| Crystal | Symmetry | System | Method | Remark | Result |
|---|---|---|---|---|---|
| Pt8Ge | I4/mmm | (100) surface, 12.4 Å film | r²SCAN | - | avg. NN distance r_NN 2.630 Å; vertical distance between the film's topmost and bottommost nuclei 11.56 Å; minimum atomic pair distance r_min 2.456 Å |
| RhMg2Sr | R3m | - | optPBE-vdW | - | DOS near E_F (about ±0.4 eV) 0.503 states/eV per atom |
| ordered Hg0.5Zn0.5Se | I-42d | Ag_Zn center, 1 in every 8 substituted | LDA | doubtful: it includes the strain energy of another functional's geometry | substitution energy E_sub 1.77 eV |
| PtZr2Mg | P4mm | - | EAM (force field) | - | lowest zone-center optical phonon frequency (negative if imaginary) 98.14 cm-1 |
| Co2NiAl3 | P4/mmm | (110) surface, 8.0 Å film | r²SCAN | - | computed band gap E_g 0.00 eV |
| In3Rh2Ti3 | P-62m | - | HSE12s | - | DOS near E_F (about ±0.4 eV) 0.361 states/eV per atom |
| Cu2Ag2Co3 | R3m | (11-20) slab, 3.9 Å thin film | EAM (force field) | - | surface energy σ 1.59 J/m2 |
| Au2V3 | I4/mmm | (110) slab, 6.5 Å thin film | HSE | - | vacuum work function 4.63 eV |
| GaMg2Ge | P2_1/m | - | PET-MAD-S 1.6 (machine-learned potential) | - | lowest zone-center optical phonon frequency (negative if imaginary) 75.04 cm-1 |
| Cd2SrBaCs4As4 | I-42m | - | rMS-RPBEl | - | effective mass of electrons 0.16 m_0 |
| Lu5SbTeO12 | P1 | - | r2SCAN+D3(BJ) | - | formation enthalpy -3.10 eV per atom |
| Ga3Pt4Ba2Sb | C222 | v_Ga[0] center (4-fold site), 30-atom supercell | r²SCAN | - | average outward displacement of the defect's nearest neighbors 0.185 Å; largest atomic shift in the host crystal 0.188 Å |